First-principles data

Within DLPNO-CCSD(T)/CBS//B3LYP-D4 plus ωB97M-V/SMD solvation, the aqueous cleavage of the Si-C bond of Si(OH)F2-CH2SiH3 (a cluster model of SiC or SiCO) by water (3 further explicit waters, in pure water, an alternative to the lowest path found, associative path) (remark: this method missed its lab check) is found to have a free energy of activation ΔG_act (25 °C, max. rise from reactants or any prior minimum) of 175.8 kJ mol⁻¹.
the HF2⁻-induced splitting of the Si–Si linkage in SiH(SiH3)2-SiH3 (a molecular model of silicon) in water with NH4⁺ present (associative route in 1 M pre-associated etchant with 3 extra explicit solvent waters) was studied in ωB97M-V/SMD//B3LYP-D4 (remark: this method missed its lab check), where its free energy of activation ΔG_act (25 °C, max. rise from reactants or any prior minimum) equals 122.9 kJ mol⁻¹ and its log10 of the pseudo-first-order Eyring rate constant per bond in s⁻¹ at 25 °C and 1 mol/L preassociated etchant equals -8.7.
Within LC-ωPBE-D3(BJ)/SMD//B3LYP-D4, HF-mediated Si–O bond scission in the SiO2 model cluster Si(OSiH3)3-OSiH3 in water (microsolvated by 3 extra waters, 1 mol/L etchant, associative route) (remark: this method missed its lab check) is found to have a free energy of activation ΔG_act (25 °C, max. rise from reactants or any prior minimum) of 68.8 kJ mol⁻¹ and a log10 of the reaction rate per bond in 1/s from the Eyring equation at 25 °C with 1 M etchant of 0.7.
Ge–Si scission by HF2⁻(aq) in SiGe underneath its native oxide (cluster model: Ge(OSiH3)3-SiH3) (extra explicit waters: 3, etchant: 1 M, mechanism: associative, path: alternative to the lowest found) was studied in ωB97M-V/C-PCM//B3LYP-D4 (remark: this method missed its lab check; ωB97M-V's barriers for Ge and SiGe are far above those from measured etch rates), where its free energy of activation ΔG_act (25 °C, max. rise from reactants or any prior minimum) equals 174.0 kJ mol⁻¹.
Within ωB97M-V/SMD//B3LYP-D4, Si–O bond scission by H3PO4 in water for the SiH(OSiH3)2–OSiH3 cluster model of hydrogen silsesquioxane (HSQ) (microsolvated by 3 extra waters, 1 mol/L etchant, associative route) (remark: this method missed its lab check) is found to have a free energy of activation ΔG_act (25 °C, max. rise from reactants or any prior minimum) of 76.9 kJ mol⁻¹, a log10 of the reaction rate per bond in 1/s from the Eyring equation at 25 °C with 1 M etchant of -0.7 and a log10 k_Eyring (second order, per bond, k in L mol⁻¹ s⁻¹, dilute limit, 25 °C) of -0.7.
Within ωB97M-V/SMD//B3LYP-D4, the HF2⁻-induced splitting of the Si–Si linkage in SiH2(SiH3)-SiH3 (a molecular model of silicon) in water with NH4⁺ present (associative route in 1 M pre-associated etchant with 3 extra explicit solvent waters) (remark: this method missed its lab check) is found to have a free energy of activation ΔG_act (25 °C, max. rise from reactants or any prior minimum) of 101.5 kJ mol⁻¹ and a log10 of the pseudo-first-order Eyring rate constant per bond in s⁻¹ at 25 °C and 1 mol/L preassociated etchant of -5.0.
Within ωB97M-V/C-PCM//B3LYP-D4, the aqueous cleavage of the Si-Si bond of Si(SiH3)(OH)2-SiH3 (a cluster model of silicon) by NH2O⁻ (3 further explicit waters, etchant at 1 mol/L, associative path) (remark: this method missed its lab check) is found to have a free energy of activation ΔG_act (25 °C, max. rise from reactants or any prior minimum) of 39.5 kJ mol⁻¹ and a log10 of the reaction rate per bond in 1/s from the Eyring equation at 25 °C with 1 M etchant of 5.9.
Si–O bond cleavage in the zirconium silicate cluster model Si(OH)3–OZr(OH)3 by F⁻ in aqueous solution (extra explicit waters: 3, etchant: 1 M, mechanism: associative, path: alternative to the lowest found) was studied in r2SCAN-D4/SMD//B3LYP-D4 (remark: this method missed its lab check; the metal has fewer neighbors than in many solids, so may react far more easily than its film; the metal may hold too few waters; forms with a further bridge, which can be much lower, were left out), where its free energy of activation ΔG_act (25 °C, max. rise from reactants or any prior minimum) equals 61.8 kJ mol⁻¹.
Within PBE0-D3(BJ)/SMD//B3LYP-D4, HF-mediated Si–O bond scission in the SiO2 model cluster SiF3-OSiF3 in water (extra explicit waters: 3, etchant: 1 M, mechanism: associative, path: alternative to the lowest found) (remark: this method missed its lab check; rough, as a constrained structure stands in for a saddle) is found to have a free energy of activation ΔG_act (25 °C, max. rise from reactants or any prior minimum) of 33.8 kJ mol⁻¹.
the aqueous cleavage of the Si-Si bond of SiHF-Si on an edge of a ten-atom cage cut from silicon and capped with H, as on a (100) face (a cluster model of silicon) by F⁻ (3 further explicit waters, etchant at 1 mol/L, associative path) was studied in LC-ωPBE-D3(BJ)/SMD//B3LYP-D4 (remark: this method missed its lab check; B3LYP-D4 and ωB97M-V disagree, so the saddle may be misplaced), where its free energy of activation ΔG_act (25 °C, max. rise from reactants or any prior minimum) equals 78.9 kJ mol⁻¹ and its log10 of the reaction rate per bond in 1/s from the Eyring equation at 25 °C with 1 M etchant equals -1.0.
GeH(SiH3)2-H + H2O (aqueous Ge-H cleavage, SiGe cluster model) (direct reaction in pure water with 3 more waters included explicitly, no intermediate adduct) was studied in ωB97M-V/C-PCM//B3LYP-D4 (remark: this method missed its lab check; ωB97M-V's barriers for Ge and SiGe are far above those from measured etch rates), where its free energy of activation ΔG_act (25 °C, max. rise from reactants or any prior minimum) equals 200.5 kJ mol⁻¹ and its log10(k_Eyring/s⁻¹) per bond at 25 °C in pure water equals -22.3.
Within DLPNO-CCSD(T)/CBS//B3LYP-D4 plus ωB97M-V/SMD solvation, the Si–Cl bond-breaking reaction of SiH(SiH3)2–Cl, a cluster model for Si following halogen-based etching, with HF2⁻(aq) (microsolvated by 3 extra waters, 1 mol/L etchant, associative route) (remark: this method missed its lab check; rough, as its top isn't a saddle) is found to have a free energy of activation ΔG_act (25 °C, max. rise from reactants or any prior minimum) of 34.7 kJ mol⁻¹ and a log10 of the reaction rate per bond in 1/s from the Eyring equation at 25 °C with 1 M etchant of 6.7.
the breaking of the germanium–germanium bond in Ge(GeH3)(OH)2-GeH3 (a molecular model of germanium) by H3PO4-assisted reaction with liquid water (direct mechanism with no adduct intermediate, 3 additional explicit waters, etchant concentration 1 mol/L) was studied in ωB97M-V/C-PCM//B3LYP-D4 (remark: this method missed its lab check; ωB97M-V's barriers for Ge and SiGe are far above those from measured etch rates), where its free energy of activation ΔG_act (25 °C, max. rise from reactants or any prior minimum) equals 152.0 kJ mol⁻¹ and its log10 of the reaction rate per bond in 1/s from the Eyring equation at 25 °C with 1 M etchant equals -13.8.
Within ωB97M-V/C-PCM//B3LYP-D4, the attack of NH3(aq) that breaks the Si–N bond of Si(OH)3-NHSiH3 (a cluster representing silicon nitride) (microsolvated by 3 extra waters, 1 mol/L etchant, associative route) (remark: this method missed its lab check; ωB97M-V's Si-N barriers are far below those from measured etch rates) is found to have a free energy of activation ΔG_act (25 °C, max. rise from reactants or any prior minimum) of 86.3 kJ mol⁻¹ and a log10 of the reaction rate per bond in 1/s from the Eyring equation at 25 °C with 1 M etchant of -2.3.
Within ωB97M-V/C-PCM//B3LYP-D4, the aqueous cleavage of the Si-O bond of SiF3-OSi(NH2)3 (a cluster model of silicon oxynitride) by HF2⁻ (3 further explicit waters, etchant at 1 mol/L, a second alternative to the lowest path found, associative path) (remark: this method missed its lab check; rough, as a constrained structure stands in for a saddle) is found to have a free energy of activation ΔG_act (25 °C, max. rise from reactants or any prior minimum) of 65.5 kJ mol⁻¹.
HF-mediated Si–N bond scission in the SiCN model cluster Si(CH3)3-NHSiH3 in water (microsolvated by 3 extra waters, 1 mol/L etchant, associative route) was studied in r2SCAN-D4/SMD//B3LYP-D4 (remark: this method missed its lab check; ωB97M-V's Si-N barriers are far below those from measured etch rates), where its free energy of activation ΔG_act (25 °C, max. rise from reactants or any prior minimum) equals 45.4 kJ mol⁻¹ and its log10 of the reaction rate per bond in 1/s from the Eyring equation at 25 °C with 1 M etchant equals 4.8.
Within ωB97M-V/SMD//B3LYP-D4, the aqueous cleavage of the Si-O bond of Si(CH3)(OH)2-OSiH3 (a cluster model of a low-k organosilicate) by HO2⁻ (keeping its O-O bond) (microsolvated by 3 extra waters, 1 mol/L etchant, associative route) (remark: this method missed its lab check) is found to have a free energy of activation ΔG_act (25 °C, max. rise from reactants or any prior minimum) of 59.8 kJ mol⁻¹, a log10 of the reaction rate per bond in 1/s from the Eyring equation at 25 °C with 1 M etchant of 2.3 and a log10 k_Eyring (second order, per bond, k in L mol⁻¹ s⁻¹, dilute limit, 25 °C) of 3.9.
Ge–Si bond oxidation in GeH(SiH3)F-SiH3 (SiGe cluster model) by aqueous H2O2 (3 extra explicit H2O, [etchant] = 1 M, multistep oxidation pathway) was studied in ωB97M-V/C-PCM//B3LYP-D4 (remark: this method missed its lab check; ωB97M-V's barriers for Ge and SiGe are far above those from measured etch rates), where its free energy of activation ΔG_act (25 °C, max. rise from reactants or any prior minimum) equals 106.3 kJ mol⁻¹ and its log10 of the reaction rate per bond in 1/s from the Eyring equation at 25 °C with 1 M etchant equals -5.8.
the aqueous cleavage of the Si-O bond of Si(OH)3-OB(OH)3⁻ (a cluster model of borosilicate glass) by water (helped by H3PO4) (microsolvated by 3 extra waters, 1 mol/L etchant, associative route) was studied in r2SCAN-D4/SMD//B3LYP-D4 (remark: this method missed its lab check), where its free energy of activation ΔG_act (25 °C, max. rise from reactants or any prior minimum) equals 72.5 kJ mol⁻¹ and its log10 of the reaction rate per bond in 1/s from the Eyring equation at 25 °C with 1 M etchant equals 0.1.
the aqueous cleavage of the Si-N bond of Si(NHSiH3)2(NH2)-NH2 (a cluster model of silicon nitride) by water (helped by H3PO4) (3 further explicit waters, etchant at 1 mol/L, associative path) was studied in ωB97M-V/SMD//B3LYP-D4 (remark: this method missed its lab check; ωB97M-V's Si-N barriers are far below those from measured etch rates), where its ΔG‡ at 25 °C (maximum rise in G from the reactants or any prior on- or off-path minimum) equals 72.2 kJ mol⁻¹ and its log10 of the reaction rate per bond in 1/s from the Eyring equation at 25 °C with 1 M etchant equals 0.1.
Within r2SCAN-D4/SMD//B3LYP-D4, the aqueous cleavage of the Si-O bond of SiF3-OPO(OH)2 (a cluster model of phosphosilicate glass) by water (helped by H3PO4) (microsolvated by 3 extra waters, 1 mol/L etchant, associative route) (remark: this method missed its lab check) is found to have a free energy of activation ΔG_act (25 °C, max. rise from reactants or any prior minimum) of 21.6 kJ mol⁻¹ and a log10 of the reaction rate per bond in 1/s from the Eyring equation at 25 °C with 1 M etchant of 9.0.
Within LC-ωPBE-D3(BJ)/SMD//B3LYP-D4, aqueous-phase scission of the scandium–oxygen bond in ScF2(H2O)-OSc(OH)2(H2O) (a molecular model for Sc2O3) by the F⁻ ion (3 additional explicit waters, etchant concentration 1 mol/L, via initial coordination of the entering group to the metal) (remark: this method missed its lab check; the metal has fewer neighbors than in many solids, so may react far more easily than its film; the metal may hold too few waters; ωB97M-V's barriers on metals are below measured ones; forms with a further bridge, which can be much lower, were left out) is found to have a free energy of activation ΔG_act (25 °C, max. rise from reactants or any prior minimum) of 51.4 kJ mol⁻¹ and a log10 of the reaction rate per bond in 1/s from the Eyring equation at 25 °C with 1 M etchant of 3.8.
Within DLPNO-CCSD(T)/CBS//B3LYP-D4 plus ωB97M-V/SMD solvation, the aqueous cleavage of the Si-Si bond of Si(SiH3)2(OH)-SiH3 (a cluster model of silicon) by water (3 further explicit waters, in pure water, associative path) (remark: this method missed its lab check) is found to have a free energy of activation ΔG_act (25 °C, max. rise from reactants or any prior minimum) of 119.2 kJ mol⁻¹ and a log10(k_Eyring/s⁻¹) per bond at 25 °C in pure water of -8.1.
H3PO4-mediated Si–O bond scission in the SiO2 model cluster Si(OH)3-OSiH3 in water (microsolvated by 3 extra waters, 1 mol/L etchant, associative route) was studied in ωB97M-V/C-PCM//B3LYP-D4 (remark: this method missed its lab check), where its free energy of activation ΔG_act (25 °C, max. rise from reactants or any prior minimum) equals 70.9 kJ mol⁻¹ and its log10 of the reaction rate per bond in 1/s from the Eyring equation at 25 °C with 1 M etchant equals 0.4.
aqueous Si-O scission with H2O2 as the etching species (no O-O cleavage, Si(OH)3-OSiH3 cluster for SiO2) (microsolvated by 3 extra waters, 1 mol/L etchant, associative route) was studied in ωB97M-V/SMD//B3LYP-D4 (remark: this method missed its lab check), where its free energy of activation ΔG_act (25 °C, max. rise from reactants or any prior minimum) equals 89.8 kJ mol⁻¹, its log10 of the reaction rate per bond in 1/s from the Eyring equation at 25 °C with 1 M etchant equals -2.9 and its log10 k_Eyring (second order, per bond, k in L mol⁻¹ s⁻¹, dilute limit, 25 °C) equals -2.9.
Within ωB97M-V/SMD//B3LYP-D4, the aqueous cleavage of the In-O bond of In(OH)2(H2O)-OGa(OH)2(H2O) (a cluster model of an oxide of In, Ga, Zn or Sn, such as IGZO or ITO) by HF2⁻ (3 additional explicit waters, etchant concentration 1 mol/L, via initial coordination of the entering group to the metal) (remark: this method missed its lab check; the metal has fewer neighbors than in many solids, so may react far more easily than its film; the metal may hold too few waters; ωB97M-V's barriers on metals are below measured ones; forms with a further bridge, which can be much lower, were left out) is found to have a free energy of activation ΔG_act (25 °C, max. rise from reactants or any prior minimum) of 44.0 kJ mol⁻¹ and a log10 of the reaction rate per bond in 1/s from the Eyring equation at 25 °C with 1 M etchant of 5.1.
Within ωB97M-V/SMD//B3LYP-D4, water attack facilitated by H3PO4(aq) on the SiN_x model cluster SiH(OH)2-NHSiH3 with rupture of the Si–N bond (microsolvated by 3 extra waters, 1 mol/L etchant, associative route) (remark: this method missed its lab check; ωB97M-V's Si-N barriers are far below those from measured etch rates) is found to have a free energy of activation ΔG_act (25 °C, max. rise from reactants or any prior minimum) of 46.2 kJ mol⁻¹, a log10 of the reaction rate per bond in 1/s from the Eyring equation at 25 °C with 1 M etchant of 4.7 and a log10 k_Eyring (second order, per bond, k in L mol⁻¹ s⁻¹, dilute limit, 25 °C) of 4.7.
Within PBE0-D3(BJ)/SMD//B3LYP-D4, the Si–Si bond-breaking reaction between HF2⁻ and SiH(GeH3)2-SiH3, a cluster model for SiGe, in water (microsolvated by 3 extra waters, 1 mol/L etchant, associative route) (remark: this method missed its lab check) is found to have a free energy of activation ΔG_act (25 °C, max. rise from reactants or any prior minimum) of 126.5 kJ mol⁻¹ and a log10 of the reaction rate per bond in 1/s from the Eyring equation at 25 °C with 1 M etchant of -9.4.
the aqueous cleavage of the Si-F bond of SiF3-F by HO2⁻ (keeping its O-O bond) (microsolvated by 3 extra waters, 1 mol/L etchant, associative route) was studied in ωB97M-V/SMD//B3LYP-D4 (remark: this method missed its lab check), where its ΔG‡ at 25 °C (maximum rise in G from the reactants or any prior on- or off-path minimum) equals 65.5 kJ mol⁻¹ and its log10 of the reaction rate per bond in 1/s from the Eyring equation at 25 °C with 1 M etchant equals 1.3.
Si–O bond cleavage in SiF3-OSi(OSiH3)3 (a cluster model of SiO2) by HF2⁻ in aqueous solution (microsolvated by 3 extra waters, 1 mol/L etchant, associative route) was studied in ωB97M-V/SMD//B3LYP-D4 (remark: this method missed its lab check; rough, as its top isn't a saddle), where its free energy of activation ΔG_act (25 °C, max. rise from reactants or any prior minimum) equals 24.1 kJ mol⁻¹, its log10 of the reaction rate per bond in 1/s from the Eyring equation at 25 °C with 1 M etchant equals 8.6 and its log10 k_Eyring (second order, per bond, k in L mol⁻¹ s⁻¹, dilute limit, 25 °C) equals 8.6.
aqueous-phase Si–O bond scission in the SiO2 model cluster SiF3-OSi(OH)3 by H2O with the assistance of ethylenediamine (EDA) (microsolvated by 3 extra waters, 1 mol/L etchant, associative route) was studied in PBE0-D3(BJ)/SMD//B3LYP-D4 (remark: this method missed its lab check), where its free energy of activation ΔG_act (25 °C, max. rise from reactants or any prior minimum) equals 47.0 kJ mol⁻¹ and its log10 of the reaction rate per bond in 1/s from the Eyring equation at 25 °C with 1 M etchant equals 4.6.
Within LC-ωPBE-D3(BJ)/SMD//B3LYP-D4, the aqueous cleavage of the Si-O bond of Si(CH3)2-O in the ring Si(CH3)2O(SiH2O)2 (a cluster model of a low-k organosilicate) by water (extra explicit H2O: 3, medium: pure water, path: associative, not the lowest found) (remark: this method missed its lab check) is found to have a free energy of activation ΔG_act (25 °C, max. rise from reactants or any prior minimum) of 132.2 kJ mol⁻¹.